Calculated properties

## SiH2Cl adsorbed on Ni/Si-terminated NiSi(111) precovered with 6.9 Cl per nm², 1.16 nm² cell
RPBE//rev-vdW-DF2 results
remark: the same calculation in rev-vdW-DF2 missed its lab check on clean surfaces
formation energy (against SiH4(g), HCl(g) and H2(g)): -0.13 eV
change in adsorption energy from the clean surface (positive if weaker): 1.05 eV

## N on O's site near the interface of amorphous HfO2 on amorphous InGa3Zn2O8, 5.5 Å into the amorphous HfO2 from interface 1, at a site bonded to 4 Hf, Fermi level at the VBM of amorphous InGa3Zn2O8, against N2 molecules and O2 molecules
r2SCAN results
remark: one site in one model; includes a wider rearrangement of the stack; not converged with the cell's size; not checked against measurements
formation energy (charge +5): -2.42 eV
formation energy (charge +4): -1.23 eV

## AlH2(N(CH3)3) adsorbed on Al-terminated Ni2Al3(10-11)
RPBE//rev-vdW-DF2 results
remark: the same calculation in rev-vdW-DF2 missed its lab check
formation energy (against Al(s), CH4(g), NH3(g) and H2(g)): 2.46 eV

## COOH adsorbed on Mo(110) precovered with 1.1 PhMe per nm², lateral cell area: 1.75 nm²
RPBE//rev-vdW-DF2 results
remark: the same calculation in rev-vdW-DF2 missed its lab check on clean surfaces
formation energy (against H2O(g), CH4(g) and H2(g)): 1.57 eV

## C2H5 adsorbed on Rh(111) precovered with 3.0 PF3 per nm², 1.01 nm² cell
r2SCAN+rVV10//rev-vdW-DF2 results
remark: the same calculation in rev-vdW-DF2 missed its lab check on clean surfaces; the slab's lower magnetic state isn't used
formation energy (against CH4(g) and H2(g)): 0.88 eV
change in adsorption energy from the clean surface (positive if weaker): -0.06 eV

## AlClI3 adsorbed on Al-terminated D023-ZrAl3(110)
rev-vdW-DF2 results
remark: this method missed its lab check; some starts fell apart, so it may be short-lived
formation energy (against Al(s), HCl(g), HI(g) and H2(g)): -5.99 eV

## an O vacancy near the interface of Al2O3 on In-terminated InP(001), 0.1 Å into the amorphous Al2O3 from interface 1, the upper cation-terminated (001) face of InP against Al2O3, at a site bonded to 1 Al + 2 In, Fermi level at the VBM of InP, against O2 molecules
HISS results
remark: one site in one model; includes a wider rearrangement of the stack; not converged with the cell's size; not checked against measurements
formation energy (charge +1): 4.26 eV

## Al(CH3CH(CH2)CH3)(EtCp) adsorbed on Al/Ru-terminated RuAl(110)
optB88-vdW//rev-vdW-DF2 results
remark: the same calculation in rev-vdW-DF2 missed its lab check; an adsorbate's ring lies on the surface, and has nearly left its metal; some starts fell apart, so it may be short-lived
formation energy (against Al(s), CH4(g) and H2(g)): 6.38 eV

## molecular O2 trapped interstitially in an amorphous In/Ga/Zn oxide, In:Ga:Zn = 3:1:1, adjacent to a void, where the charge 0 state is a triplet O2 molecule with no metal bound to either O, Fermi energy at the conduction band edge, relative to gaseous O2
r2SCAN results
remark: a learned potential made the glass; not checked against measurements, and a related check on crystals missed; without dispersion; one site in one model; includes a lasting rearrangement of the glass
formation energy (charge -2): 0.10 eV

## CCHCC on Al/Ir-terminated IrAl(110) with 15.6 preadsorbed Al atoms/nm², lateral cell area: 1.02 nm²
r2SCAN+rVV10//rev-vdW-DF2 results
remark: the same calculation in rev-vdW-DF2 missed its lab check on clean surfaces; an adsorbed state may be short-lived
formation energy (against CH4(g) and H2(g)): 6.76 eV
change in adsorption energy from the clean surface (positive if weaker): -0.33 eV

## near-interface V_Al in a pseudomorphic Al0.5Ga0.5N/GaN(0001) heterostructure, 1.6 Å into the Al0.5Ga0.5N from interface 1, the Ga face, (0001), of GaN against Al0.5Ga0.5N, at a site bonded to 4 N, Fermi level at the VBM of GaN, against fcc Al
HSE06 results
remark: one site in one model; the defect moves or rebonds away from this site; a hybrid's energy for a metal is a doubtful reference; not checked against measurements
formation energy (charge +4): 7.06 eV
formation energy (charge +3): 7.04 eV
formation energy (charge +2): 8.06 eV

## HfSiO4/Si(001) interface with a nearby oxygen vacancy, 2.7 Å into the amorphous HfSiO4 from interface 1, the upper (001) face of Si against HfSiO4, at a site bonded to 2 Hf + 1 Si, Fermi level at the VBM of Si, against O2 molecules
HISS results
remark: one site in one model; includes a wider rearrangement of the stack; not converged with the cell's size; a lower structure may be missing; not checked against measurements
formation energy (charge +2): 4.72 eV

## SiH2I on the Si-terminated (111) surface of NiSi2 precovered with 15.6 Ni/nm², lateral cell area: 1.15 nm²
RPBE//rev-vdW-DF2 results
remark: the same calculation in rev-vdW-DF2 missed its lab check on clean surfaces
formation energy (against SiH4(g), HI(g) and H2(g)): -2.02 eV
change in adsorption energy from the clean surface (positive if weaker): -1.09 eV

## O_i point defect near the interface of a-HfO2 on a-In3GaZn2O8, 5.1 Å from interface 1 on the a-HfO2 side, q = 0: 2 Hf + 1 O neighbours, q = -2: 3 Hf neighbours, EF = E_VBM(a-In3GaZn2O8), O2 molecule as reference
r2SCAN results
remark: one site in one model; includes a wider rearrangement of the stack; not checked against measurements
formation energy (charge -1): 0.80 eV

## Si-terminated HfSi(210) (lattice constants b < c < a) with adsorbed Hf(CH2)(CH3)
r2SCAN+rVV10//rev-vdW-DF2 results
remark: the same calculation in rev-vdW-DF2 missed its lab check
formation energy (against Hf(s), CH4(g) and H2(g)): 1.08 eV

## SiH2I adsorbed on Si-terminated MnP-type RhSi(011) (axes b < a < c) precovered with 4.4 CH2CHCH2 per nm², lateral cell area: 1.58 nm²
r2SCAN+rVV10//rev-vdW-DF2 results
remark: the same calculation in rev-vdW-DF2 missed its lab check on clean surfaces; the layer rearranges into a higher form than its reference, and a lower one may exist
formation energy (against SiH4(g), HI(g) and H2(g)): -1.46 eV
change in adsorption energy from the clean surface (positive if weaker): 1.02 eV

## F interstitial in an amorphous In-Zn mixed oxide (In:Zn = 1:3 by moles of metal), site where it relaxes to a fluoride ion in charge state -1, F coordinated to two Zn atoms at 2.03 and 2.05 Å, EF at the CBM, relative to ½F2
HISS results
remark: a learned potential made the glass; not checked against measurements; one site in one model
formation energy (charge -1): -3.54 eV

## near-interface V_Al in a pseudomorphic Al0.25Ga0.75N/GaN(0001) heterostructure, 4.2 Å into the Al0.25Ga0.75N from interface 1, the Ga face, (0001), of GaN against Al0.25Ga0.75N, at a site bonded to 4 N, Fermi level at the VBM of GaN, against fcc Al
HSE06 results
remark: one site in one model; a hybrid's energy for a metal is a doubtful reference; not checked against measurements
formation energy (charge 0): 9.71 eV
formation energy (charge -1): 11.15 eV
formation energy (charge -2): 12.97 eV
formation energy (charge -3): 15.09 eV

## atomic Pt on PtSi(011), Si termination, axis convention b < a < c, precovered by 5.1 Cl per nm², lateral cell area: 1.58 nm²
optB88-vdW//rev-vdW-DF2 results
remark: the same calculation in rev-vdW-DF2 missed its lab check on clean surfaces; the surface itself rearranges
formation energy (against Pt(s)): 0.92 eV
change in adsorption energy from the clean surface (positive if weaker): 0.42 eV

## molecular O2 at an interstitial site in a-In-Zn-O (In:Zn atomic ratio 1:2), at a site beside a void where it rests at charge 0 as a triplet O2 molecule, with O bonded to Zn at 2.44 Å, and O bonded to Zn at 2.21 Å, Zn at 2.38 Å, Fermi level at the conduction band minimum, against O2 gas
HSE06 (relaxed in HSE06) results
remark: a learned potential made the glass; not checked against measurements, and a related check on crystals missed; without dispersion; one site in one model
formation energy (charge -1): 0.48 eV
formation energy (charge -2): 0.48 eV

## N on O's site near the interface of amorphous HfO2 on amorphous InGaZn4O7, 6.5 Å into the amorphous InGaZn4O7 from interface 2, at a site bonded to 1 Ga + 1 In + 2 Zn, Fermi level at the VBM of amorphous InGaZn4O7, against N2 molecules and O2 molecules
HSE06 results
remark: one site in one model; includes a wider rearrangement of the stack; not converged with the cell's size; an unsure charge correction; not checked against measurements
formation energy (charge +5): -5.17 eV
formation energy (charge +4): -2.58 eV
formation energy (charge +3): -0.76 eV

## SiBrCl–MoSi2(110) adsorption system (tetragonal substrate, molybdenum/silicon surface termination)
r2SCAN+rVV10//rev-vdW-DF2 results
remark: the same calculation in rev-vdW-DF2 missed its lab check; some starts fell apart, so it may be short-lived
formation energy (against HCl(g), SiH4(g), HBr(g) and H2(g)): -2.98 eV

## Ga substituting for Al near the interface of Al2O3 with the cation-terminated In0.5Ga0.5As(001) surface, 3.3 Å into the amorphous Al2O3 from interface 2, the lower cation-terminated (001) face of In0.5Ga0.5As against Al2O3, at a site bonded to 5 O, Fermi level at the VBM of In0.5Ga0.5As, against α-Ga and fcc Al
HISS results
remark: one site in one model; includes a wider rearrangement of the stack; a hybrid's energy for a metal is a doubtful reference; not checked against measurements
formation energy (charge 0): 2.47 eV

## hfac adsorbed on Al/Cu-terminated θ-CuAl2(101), hfac: hexafluoroacetylacetonate
RPBE//rev-vdW-DF2 results
remark: the same calculation in rev-vdW-DF2 missed its lab check; the surface itself rearranges
formation energy (against H2O(g), CH4(g), HF(g) and H2(g)): 10.99 eV